r²SCAN run on aluminium antimonide, Cr-for-Al substitution, 1/16 substitution (remark: doubtful) finished: substitution energy = 1.72 eV
PET-OMAD-S (machine-learned potential) run on Ca2MgCu4Si3 (C222, #21), Y-for-Ca substitution, 1/6 substitution finished: substitution energy = -0.91 eV
PET-OMat-S (machine-learned potential) run on WMo3Se3Te5 (P1, #1), Sb-for-Te substitution (site 2 of 5), 1/10 substitution (remark: doubtful: it includes the strain energy of another functional's geometry) finished: substitution energy = 0.83 eV
HSE06 run on 6H-Ba3CaRu2O9, Te-for-Ru substitution, 1/4 substitution (remark: not the ground state; doubtful) finished: computed widest gap near the Fermi level = 1.276 eV
BLYP run on LaScPd2Ga2 (P-3m1), (10-10) surface, 7.7 Å film (remark: doubtful: it includes the strain energy of another functional's geometry) finished: surface energy = 0.85 J/m2
r²SCAN-L run on Nb6FeSn (Pm-3, #200), Al-for-Sn substitution, 1/4 substitution finished: density of states within about 0.4 eV of the Fermi level = 1.007 states/eV per atom
r²SCAN run on BaLaTi2O5 (P4/mmm, #123) finished: lattice constant a = 3.981 Å, lattice constant c = 7.669 Å
PBEsol run on Mn2HfWO8 (Cmmm, #65) (remark: not the ground state) finished: computed gap between filled and empty levels = 0.000 eV
vdW-DF2 run on BaPt2CuGa4 (R-3m), neutral O interstitial, 32-atom cell, from the pure elements (remark: doubtful: it includes the strain energy of another functional's geometry) finished: formation energy = -3.52 eV
HSE06 run on Rh4PdAl5 (P4/mmm, #123), (110) slab, 8.3 Å thick layer finished: computed band gap = 0.00 eV
r²SCAN run on Cr3Co (Cmcm, #63) (remark: doubtful: it includes the strain energy of another functional's geometry) finished: formation energy = 0.17 eV/atom
r²SCAN+SOC run on WMo3P6As2 (Cm, #8), Si-for-P substitution (site 2 of 6), 1/18 substitution (remark: doubtful: it includes the strain energy of another functional's geometry) finished: substitution energy = 0.63 eV
r²SCAN+SOC run on CaAg3In (I4mm, #107), (100) slab, 10.3 Å thick layer finished: work function = 3.62 eV
HISS run on YAuCuSi2, (100)-oriented film, ~10 Å thick, outermost Au replaced by Pd finished: computed band gap = 0.00 eV
HSE06 run on NbCoGe (F-43m) finished: computed smallest direct gap = 1.999 eV
r²SCAN run on YRhPO (P4/nmm), (101) surface, 10.5 Å film finished: density of states within about 0.2 eV of the Fermi level = 0.135 states/eV per atom
HSE06 run on Sc2Hf2Zr (R-3m, #166) finished: density of states within about 0.2 eV of the Fermi level = 1.158 states/eV per atom
N12 run on HfPdSb (P-62m, #189) finished: density of states within about 0.4 eV of the Fermi level = 0.614 states/eV per atom
r²SCAN run on Y2IrNiAl (Imm2, #44), (100) slab, 8.3 Å thick layer finished: surface energy = 1.51 J/m2
LDA run on MgPt4Pd4 (I4/mmm, #139), (110) slab, 11.8 Å thick layer finished: density of states within about 0.2 eV of the Fermi level = 1.397 states/eV per atom
PBEsol run on Mg9LaGa3 (P-1, #2), Pb-for-Mg substitution (12-fold site), 1/18 substitution finished: density of states within about 0.4 eV of the Fermi level = 0.423 states/eV per atom
PBEsol run on nickel monogermanide (P6/mmm, #191) finished: computed band gap = 0.00 eV
HSE06 run on La2RuSi (R3m, #160), (11-20) slab, 4.2 Å thick layer finished: density of states within about 0.2 eV of the Fermi level = 0.721 states/eV per atom
r²SCAN+SOC run on YPtSn (P-62m, #189) finished: density of states within about 0.2 eV of the Fermi level = 0.291 states/eV per atom
PBEsol run on Ba3In4Ge2 (C2/m) finished: computed band gap = 0.00 eV
HSE06 run on Hf5AlPb2 (I4/mcm, #140), (101) slab, 4.9 Å thick layer (remark: doubtful: it includes the strain energy of another functional's geometry) finished: surface energy = 1.49 J/m2
LDA run on tungsten dioxydifluoride (Cc, #9), 2D form, 1-layer slab finished: ionization energy = 9.04 eV
HSE06 run on Mn3Fe3Ni4 (P4/mmm, #123), (110) slab, 3.5 Å thick layer finished: computed band gap = 0.00 eV
HSE06 run on TiPdNiAu (I-4m2, #119), (100) slab, 5.8 Å thick layer finished: density of states within about 0.2 eV of the Fermi level = 0.580 states/eV per atom
r²SCAN+SOC run on Mg5IrPt4 (P4/mmm, #123) (remark: doubtful) finished: density of states within about 0.4 eV of the Fermi level = 0.343 states/eV per atom
PBEsol+SOC run on Ti4FeZn (P4/mmm, #123), (110) slab, 4.2 Å thick layer finished: work function = 4.06 eV
PBEsol run on Hg3ZnSe4 (I-42m, #121) finished: shear modulus (Hill average) = 16.95 GPa, Young's modulus (Hill average) = 46.08 GPa, elastic constant C11 = 67.39 GPa, elastic constant C12 = 48.31 GPa, elastic constant C13 = 48.27 GPa, elastic constant C33 = 67.10 GPa